{"formula": "an isolated pair of neutral N and Sb atoms", "case": "lowest electronic state found, relative to the separate atoms", "xc": "scalar-relativistic CCSD(T)", "remark": "not checked against measurements", "interaction energy (1.6 Å apart) [eV]": -2.018, "interaction energy (1.8 Å apart) [eV]": -3.518}
{"formula": "pair of neutral Ne and Ir atoms in vacuum", "case": "lowest-energy state found, with respect to the isolated atoms", "xc": "scalar-relativistic PBE0", "remark": "not checked against measurements; lacks spin-orbit coupling, which matters here", "interaction energy (1.5 Å apart) [eV]": 8.178, "interaction energy (1.6 Å apart) [eV]": 5.234, "interaction energy (1.8 Å apart) [eV]": 2.518, "interaction energy (2 Å apart) [eV]": 1.262, "interaction energy (2.2 Å apart) [eV]": 0.619, "interaction energy (2.4 Å apart) [eV]": 0.301}
{"formula": "single gas-phase pair of neutral Ar atoms", "case": "lowest-energy state found, with respect to the isolated atoms", "xc": "scalar-relativistic Hartree-Fock", "remark": "the same calculation in r2SCAN missed its lab check on noble gases' repulsion below 80 eV", "interaction energy (0.45 Å apart) [eV]": 1038.1, "interaction energy (0.5 Å apart) [eV]": 787.5, "interaction energy (0.6 Å apart) [eV]": 488.8, "interaction energy (0.7 Å apart) [eV]": 325.2, "interaction energy (0.8 Å apart) [eV]": 221.6, "interaction energy (0.9 Å apart) [eV]": 147.1}
{"formula": "pair of neutral Cd and Bi atoms in vacuum", "case": "lowest-energy state found, with respect to the isolated atoms", "xc": "scalar-relativistic r2SCAN", "remark": "not checked against measurements", "interaction energy (0.9 Å apart) [eV]": 544.8, "interaction energy (1 Å apart) [eV]": 348.6, "interaction energy (1.1 Å apart) [eV]": 225.3}
{"formula": "an isolated pair of neutral As and Ir atoms", "case": "lowest electronic state found, relative to the separate atoms", "xc": "scalar-relativistic LDA", "remark": "not checked against measurements; lacks spin-orbit coupling, which matters here", "interaction energy (1 Å apart) [eV]": 193.1, "interaction energy (1.1 Å apart) [eV]": 119.0, "interaction energy (1.2 Å apart) [eV]": 71.51, "interaction energy (1.3 Å apart) [eV]": 41.65, "interaction energy (1.4 Å apart) [eV]": 22.82, "interaction energy (1.5 Å apart) [eV]": 10.92}
{"formula": "pair of neutral Ca and Cr atoms in vacuum", "case": "lowest-energy state found, with respect to the isolated atoms", "xc": "scalar-relativistic ωB97M-V", "remark": "not checked against measurements", "interaction energy (0.2 Å apart) [eV]": 9155.2, "interaction energy (0.25 Å apart) [eV]": 5729.5, "interaction energy (0.3 Å apart) [eV]": 3740.8, "interaction energy (0.35 Å apart) [eV]": 2516.3, "interaction energy (0.4 Å apart) [eV]": 1749.3, "interaction energy (0.45 Å apart) [eV]": 1260.6}
{"formula": "an isolated pair of neutral N and Cu atoms", "case": "lowest electronic state found, relative to the separate atoms", "xc": "scalar-relativistic MP2", "remark": "not checked against measurements", "interaction energy (0.125 Å apart) [eV]": 9782.9, "interaction energy (0.15 Å apart) [eV]": 7067.5, "interaction energy (0.2 Å apart) [eV]": 4000.4, "interaction energy (0.25 Å apart) [eV]": 2472.3, "interaction energy (0.3 Å apart) [eV]": 1642.9, "interaction energy (0.35 Å apart) [eV]": 1148.5}
{"formula": "pair of neutral Cu and Kr atoms in vacuum", "case": "lowest-energy state found, with respect to the isolated atoms", "xc": "scalar-relativistic CCSD(T)", "remark": "not checked against measurements", "interaction energy (0.35 Å apart) [eV]": 4610.1, "interaction energy (0.4 Å apart) [eV]": 3189.3, "interaction energy (0.45 Å apart) [eV]": 2295.9, "interaction energy (0.5 Å apart) [eV]": 1675.4, "interaction energy (0.6 Å apart) [eV]": 938.7, "interaction energy (0.7 Å apart) [eV]": 544.1}
{"formula": "an isolated pair of neutral H and Nb atoms", "case": "lowest electronic state found, relative to the separate atoms", "xc": "scalar-relativistic ωB97M-V", "remark": "not checked against measurements", "interaction energy (0.05 Å apart) [eV]": 7833.1, "interaction energy (0.07 Å apart) [eV]": 4904.8, "interaction energy (0.1 Å apart) [eV]": 2874.5, "interaction energy (0.125 Å apart) [eV]": 1997.0, "interaction energy (0.15 Å apart) [eV]": 1449.8, "interaction energy (0.2 Å apart) [eV]": 842.2}
{"formula": "pair of neutral Rh and Ir atoms in vacuum", "case": "lowest-energy state found, with respect to the isolated atoms", "xc": "scalar-relativistic ωB97M-V", "remark": "not checked against measurements; lacks spin-orbit coupling, which matters here", "interaction energy (1.8 Å apart) [eV]": 1.106, "interaction energy (2 Å apart) [eV]": -1.676, "interaction energy (2.2 Å apart) [eV]": -2.551}
{"formula": "pair of neutral C and Pb atoms in vacuum", "case": "lowest-energy state found, with respect to the isolated atoms", "xc": "scalar-relativistic LDA", "remark": "not checked against measurements; lacks spin-orbit coupling, which matters here", "interaction energy (0.8 Å apart) [eV]": 155.3, "interaction energy (0.9 Å apart) [eV]": 94.51, "interaction energy (1 Å apart) [eV]": 57.92, "interaction energy (1.1 Å apart) [eV]": 35.09, "interaction energy (1.2 Å apart) [eV]": 20.51, "interaction energy (1.3 Å apart) [eV]": 11.13}
{"formula": "pair of neutral Sc and Kr atoms in vacuum", "case": "lowest-energy state found, with respect to the isolated atoms", "xc": "scalar-relativistic r2SCAN", "remark": "not checked against measurements", "interaction energy (3.25 Å apart) [eV]": 0.103, "interaction energy (3.5 Å apart) [eV]": 0.057}
{"formula": "pair of neutral B and S atoms in vacuum", "case": "lowest-energy state found, with respect to the isolated atoms", "xc": "scalar-relativistic Hartree-Fock", "remark": "not checked against measurements", "interaction energy (1.3 Å apart) [eV]": -0.576, "interaction energy (1.4 Å apart) [eV]": -2.791}
{"formula": "pair of neutral V and As atoms in vacuum", "case": "lowest-energy state found, with respect to the isolated atoms", "xc": "scalar-relativistic Hartree-Fock", "remark": "not checked against measurements", "interaction energy (0.25 Å apart) [eV]": 8155.5, "interaction energy (0.3 Å apart) [eV]": 5306.2, "interaction energy (0.35 Å apart) [eV]": 3657.6, "interaction energy (0.4 Å apart) [eV]": 2569.4, "interaction energy (0.45 Å apart) [eV]": 1782.3, "interaction energy (0.5 Å apart) [eV]": 1269.7}
{"formula": "pair of neutral Te and Xe atoms in vacuum", "case": "lowest-energy state found, with respect to the isolated atoms", "xc": "scalar-relativistic ωB97M-V", "remark": "not checked against measurements", "interaction energy (1.4 Å apart) [eV]": 75.70, "interaction energy (1.5 Å apart) [eV]": 53.39, "interaction energy (1.6 Å apart) [eV]": 37.48, "interaction energy (1.8 Å apart) [eV]": 18.09, "interaction energy (2 Å apart) [eV]": 8.475, "interaction energy (2.2 Å apart) [eV]": 3.895}
{"formula": "pair of neutral V and Ta atoms in vacuum", "case": "lowest-energy state found, with respect to the isolated atoms", "xc": "scalar-relativistic Hartree-Fock", "remark": "not checked against measurements; lacks spin-orbit coupling, which matters here", "interaction energy (1 Å apart) [eV]": 130.2, "interaction energy (1.1 Å apart) [eV]": 80.31, "interaction energy (1.2 Å apart) [eV]": 50.36, "interaction energy (1.3 Å apart) [eV]": 31.80, "interaction energy (1.4 Å apart) [eV]": 20.34, "interaction energy (1.5 Å apart) [eV]": 13.46}
{"formula": "an isolated pair of neutral Al and Rb atoms", "case": "lowest electronic state found, relative to the separate atoms", "xc": "scalar-relativistic MP2", "remark": "not checked against measurements", "interaction energy (0.6 Å apart) [eV]": 575.4, "interaction energy (0.7 Å apart) [eV]": 342.9, "interaction energy (0.8 Å apart) [eV]": 219.9, "interaction energy (0.9 Å apart) [eV]": 149.7, "interaction energy (1 Å apart) [eV]": 104.9, "interaction energy (1.1 Å apart) [eV]": 73.87}
{"formula": "pair of neutral Ne and Bi atoms in vacuum", "case": "lowest-energy state found, with respect to the isolated atoms", "xc": "scalar-relativistic MP2", "remark": "not checked against measurements", "interaction energy (0.35 Å apart) [eV]": 3490.1, "interaction energy (0.4 Å apart) [eV]": 2454.7, "interaction energy (0.45 Å apart) [eV]": 1768.2, "interaction energy (0.5 Å apart) [eV]": 1293.9, "interaction energy (0.6 Å apart) [eV]": 724.7, "interaction energy (0.7 Å apart) [eV]": 431.5}
{"formula": "pair of neutral Cs and Ir atoms in vacuum", "case": "lowest-energy state found, with respect to the isolated atoms", "xc": "scalar-relativistic ωB97M-V", "remark": "not checked against measurements; lacks spin-orbit coupling, which matters here", "interaction energy (2 Å apart) [eV]": 0.918, "interaction energy (2.2 Å apart) [eV]": -0.717, "interaction energy (2.4 Å apart) [eV]": -1.509}
{"formula": "pair of neutral Al and Pd atoms in vacuum", "case": "lowest-energy state found, with respect to the isolated atoms", "xc": "scalar-relativistic PBE0", "remark": "not checked against measurements", "interaction energy (1.1 Å apart) [eV]": 59.33, "interaction energy (1.2 Å apart) [eV]": 35.99, "interaction energy (1.3 Å apart) [eV]": 21.51, "interaction energy (1.4 Å apart) [eV]": 12.42, "interaction energy (1.5 Å apart) [eV]": 6.634, "interaction energy (1.6 Å apart) [eV]": 2.921}
{"formula": "an isolated pair of neutral Cr and Ni atoms", "case": "lowest electronic state found, relative to the separate atoms", "xc": "scalar-relativistic ωB97M-V", "remark": "not checked against measurements", "interaction energy (1.2 Å apart) [eV]": 23.12, "interaction energy (1.3 Å apart) [eV]": 13.87, "interaction energy (1.4 Å apart) [eV]": 8.219, "interaction energy (1.5 Å apart) [eV]": 4.807, "interaction energy (1.6 Å apart) [eV]": 2.731, "interaction energy (1.8 Å apart) [eV]": 0.579}
{"formula": "an isolated pair of neutral Cr and Ir atoms", "case": "lowest electronic state found, relative to the separate atoms", "xc": "scalar-relativistic r2SCAN", "remark": "not checked against measurements; lacks spin-orbit coupling, which matters here", "interaction energy (1 Å apart) [eV]": 135.5, "interaction energy (1.1 Å apart) [eV]": 80.17, "interaction energy (1.2 Å apart) [eV]": 46.34, "interaction energy (1.3 Å apart) [eV]": 25.79, "interaction energy (1.4 Å apart) [eV]": 13.49, "interaction energy (1.5 Å apart) [eV]": 6.230}
{"formula": "pair of neutral P and Cd atoms in vacuum", "case": "lowest-energy state found, with respect to the isolated atoms", "xc": "scalar-relativistic LDA", "remark": "not checked against measurements", "interaction energy (0.6 Å apart) [eV]": 766.5, "interaction energy (0.7 Å apart) [eV]": 470.0, "interaction energy (0.8 Å apart) [eV]": 285.9, "interaction energy (0.9 Å apart) [eV]": 173.4, "interaction energy (1 Å apart) [eV]": 107.3, "interaction energy (1.1 Å apart) [eV]": 67.94}
{"formula": "pair of neutral Rb and W atoms in vacuum", "case": "lowest-energy state found, with respect to the isolated atoms", "xc": "scalar-relativistic PBE0", "remark": "not checked against measurements; lacks spin-orbit coupling, which matters here", "interaction energy (1.8 Å apart) [eV]": 8.874, "interaction energy (2 Å apart) [eV]": 4.005, "interaction energy (2.2 Å apart) [eV]": 1.730, "interaction energy (2.4 Å apart) [eV]": 0.522, "interaction energy (2.6 Å apart) [eV]": -0.195, "interaction energy (2.8 Å apart) [eV]": -0.618}